Computed values

HgCdAs2P2 [C2221] by HSE → calculated band gap 0.83 eV
SnGa₅KP₆(112̄0) [P3m1, #156] by r²SCAN → surface energy 0.86 J/m2